At the r2SCAN+U level, MgMn₂O₄ in I4₁/a (absolute temperature 300 K) shows a 50% quantile of the κ_L-weighted phonon frequency distribution of 80 cm⁻¹ and a 90% quantile of the κ_L-weighted phonon frequency distribution of 200 cm⁻¹.

According to r2SCAN+U, YMnGaO5 in Pbam (at 300 K) has a 50% quantile of the κ_L-weighted phonon frequency distribution of 77 cm⁻¹ and a 90% quantile of the κ_L-weighted phonon frequency distribution of 186 cm⁻¹.

At the r2SCAN meta-GGA level, β-PbO2 in P42/mnm (at 300 K) shows a 50% quantile of the κ_L-weighted phonon frequency distribution of 68 cm⁻¹ and a 90% quantile of the κ_L-weighted phonon frequency distribution of 178 cm⁻¹.

At the r2SCAN meta-GGA level, Ca₂PF in Pmmn (absolute temperature 300 K) shows a 50% quantile of the κ_L-weighted phonon frequency distribution of 99 cm⁻¹ and a 90% quantile of the κ_L-weighted phonon frequency distribution of 218 cm⁻¹.

According to r2SCAN meta-GGA, Ca₂Mg(BO₃)₂ in C2/m (absolute temperature 300 K) has a 50% quantile of the κ_L-weighted phonon frequency distribution of 98 cm⁻¹ and a 90% quantile of the κ_L-weighted phonon frequency distribution of 306 cm⁻¹.

According to r2SCAN+rVV10, Ba₃TlBr in P2₁/m (absolute temperature 300 K) has a 50% quantile of the κ_L-weighted phonon frequency distribution of 21 cm⁻¹ and a 90% quantile of the κ_L-weighted phonon frequency distribution of 62 cm⁻¹.

At the r2SCAN meta-GGA level, Co₂PtS₄ in Fd-3m (absolute temperature 600 K) shows a 50% quantile of the κ_L-weighted phonon frequency distribution of 54 cm⁻¹ and a 90% quantile of the κ_L-weighted phonon frequency distribution of 195 cm⁻¹.

At the r2SCAN meta-GGA level, stillwellite-type BaBPO₅ (absolute temperature 600 K) shows a 50% quantile of the κ_L-weighted phonon frequency distribution of 70 cm⁻¹ and a 90% quantile of the κ_L-weighted phonon frequency distribution of 674 cm⁻¹.

At the r2SCAN+rVV10 level, InTe₂Se in P2₁/m (absolute temperature 300 K) shows a 50% quantile of the κ_L-weighted phonon frequency distribution of 52 cm⁻¹ and a 90% quantile of the κ_L-weighted phonon frequency distribution of 103 cm⁻¹.

According to r2SCAN meta-GGA, alpha-RuP4 in P21/c (at 600 K) has a 50% quantile of the κ_L-weighted phonon frequency distribution of 101 cm⁻¹ and a 90% quantile of the κ_L-weighted phonon frequency distribution of 214 cm⁻¹.

According to r2SCAN meta-GGA, pyrochlore Er₂Ru₂O₇ (absolute temperature 300 K) has a 50% quantile of the κ_L-weighted phonon frequency distribution of 51 cm⁻¹ and a 90% quantile of the κ_L-weighted phonon frequency distribution of 196 cm⁻¹.

According to r2SCAN meta-GGA, PtSnS in Pca2₁ (absolute temperature 600 K) has a 50% quantile of the κ_L-weighted phonon frequency distribution of 57 cm⁻¹ and a 90% quantile of the κ_L-weighted phonon frequency distribution of 98 cm⁻¹.

According to r2SCAN+U, Y2FeCrO6 in P21/c (at 300 K) has a 50% quantile of the κ_L-weighted phonon frequency distribution of 68 cm⁻¹ and a 90% quantile of the κ_L-weighted phonon frequency distribution of 215 cm⁻¹.

According to r2SCAN meta-GGA, Pb₂TeO₅ in C2/c (absolute temperature 300 K) has a 50% quantile of the κ_L-weighted phonon frequency distribution of 50 cm⁻¹ and a 90% quantile of the κ_L-weighted phonon frequency distribution of 405 cm⁻¹.

According to r2SCAN+rVV10, Ba₃CaSe₄ in Cmmm (absolute temperature 600 K) has a 50% quantile of the κ_L-weighted phonon frequency distribution of 37 cm⁻¹ and a 90% quantile of the κ_L-weighted phonon frequency distribution of 80 cm⁻¹.

At the r2SCAN meta-GGA level, CaCu₃O₄ in Pm-3n (absolute temperature 600 K) shows a 50% quantile of the κ_L-weighted phonon frequency distribution of 96 cm⁻¹ and a 90% quantile of the κ_L-weighted phonon frequency distribution of 261 cm⁻¹.

According to r2SCAN meta-GGA, Ir₂Al₉ in P2₁/c (absolute temperature 300 K) has a 50% quantile of the κ_L-weighted phonon frequency distribution of 64 cm⁻¹ and a 90% quantile of the κ_L-weighted phonon frequency distribution of 119 cm⁻¹.

At the r2SCAN meta-GGA level, Ho₂CuB₄O₁₀ in P2₁/c (absolute temperature 300 K) shows a 50% quantile of the κ_L-weighted phonon frequency distribution of 64 cm⁻¹ and a 90% quantile of the κ_L-weighted phonon frequency distribution of 289 cm⁻¹.

According to r2SCAN+U, TbFeO₃ in Pnma (absolute temperature 600 K) has a 50% quantile of the κ_L-weighted phonon frequency distribution of 65 cm⁻¹ and a 90% quantile of the κ_L-weighted phonon frequency distribution of 263 cm⁻¹.

At the r2SCAN meta-GGA level, tetragonal LaFeAsO (absolute temperature 600 K) shows a 50% quantile of the κ_L-weighted phonon frequency distribution of 64 cm⁻¹ and a 90% quantile of the κ_L-weighted phonon frequency distribution of 334 cm⁻¹.

According to r2SCAN+rVV10, BaSe₂ in C2/c (absolute temperature 300 K) has a 50% quantile of the κ_L-weighted phonon frequency distribution of 36 cm⁻¹ and a 90% quantile of the κ_L-weighted phonon frequency distribution of 84 cm⁻¹.

At the r2SCAN meta-GGA level, CuPt₂S₄ in P2/m (absolute temperature 600 K) shows a 50% quantile of the κ_L-weighted phonon frequency distribution of 44 cm⁻¹ and a 90% quantile of the κ_L-weighted phonon frequency distribution of 97 cm⁻¹.

At the r2SCAN meta-GGA level, tetragonal PdS (absolute temperature 600 K) shows a 50% quantile of the κ_L-weighted phonon frequency distribution of 55 cm⁻¹ and a 90% quantile of the κ_L-weighted phonon frequency distribution of 111 cm⁻¹.

At the r2SCAN meta-GGA level, Ti4C3N in Pm-3m (at 600 K) shows a 50% quantile of the κ_L-weighted phonon frequency distribution of 167 cm⁻¹ and a 90% quantile of the κ_L-weighted phonon frequency distribution of 412 cm⁻¹.

According to r2SCAN+rVV10, Bi₃Se₄Br in C2/m (absolute temperature 600 K) has a 50% quantile of the κ_L-weighted phonon frequency distribution of 22 cm⁻¹ and a 90% quantile of the κ_L-weighted phonon frequency distribution of 73 cm⁻¹.

According to r2SCAN meta-GGA, β-Ge₃N₄ (absolute temperature 600 K) has a 50% quantile of the κ_L-weighted phonon frequency distribution of 134 cm⁻¹ and a 90% quantile of the κ_L-weighted phonon frequency distribution of 289 cm⁻¹.

According to r2SCAN+rVV10, SrCaTe2 in R-3m (at 600 K) has a 50% quantile of the κ_L-weighted phonon frequency distribution of 55 cm⁻¹ and a 90% quantile of the κ_L-weighted phonon frequency distribution of 93 cm⁻¹.

According to r2SCAN+U, CoSc₂O₄ in Fd-3m (absolute temperature 300 K) has a 50% quantile of the κ_L-weighted phonon frequency distribution of 73 cm⁻¹ and a 90% quantile of the κ_L-weighted phonon frequency distribution of 199 cm⁻¹.

According to r2SCAN+rVV10, Ca3GeSe4 in Pmm2 (at 300 K) has a 50% quantile of the κ_L-weighted phonon frequency distribution of 88 cm⁻¹ and a 90% quantile of the κ_L-weighted phonon frequency distribution of 179 cm⁻¹.

At the r2SCAN+rVV10 level, K3BP2 in C2/c (at 300 K) shows a 50% quantile of the κ_L-weighted phonon frequency distribution of 41 cm⁻¹ and a 90% quantile of the κ_L-weighted phonon frequency distribution of 108 cm⁻¹.

According to r2SCAN meta-GGA, α-Ti (absolute temperature 300 K) has a 50% quantile of the κ_L-weighted phonon frequency distribution of 152 cm⁻¹ and a 90% quantile of the κ_L-weighted phonon frequency distribution of 216 cm⁻¹.

According to r2SCAN+rVV10, WMoSe₄ in P-6m2 (absolute temperature 300 K) has a 50% quantile of the κ_L-weighted phonon frequency distribution of 66 cm⁻¹ and a 90% quantile of the κ_L-weighted phonon frequency distribution of 118 cm⁻¹.